Al in Fm-3m, cleavage through a sheet of Pt on Al sites in the (111) plane, 3.63 Pt atoms/nm² (1 per 4 primitive in-plane cells), charge-neutral supercell, cleavage plane between atomic layers 2.30 Å apart, Pt in the crystal prior to cleavage | r²SCAN | Bader charge of Pt -3.13 e | shortest Pt-Al distance 2.76 Å | expansion normal to the sheet -0.11 Å